Calculated properties

At the r2SCAN level, AlV (201) (P4/mmm) shows a vacuum work function of 4.23 eV.
At the r2SCAN level, B2Co3Gd (10-11) (P6/mmm) shows a vacuum work function of 3.84 eV.
According to r2SCAN, the (041) surface of Cr2AlB2 (Cmmm) has a vacuum work function of 4.72 eV.
According to r2SCAN, the (010) surface of CoPd5 (Cmmm) has a vacuum work function of 4.90 eV.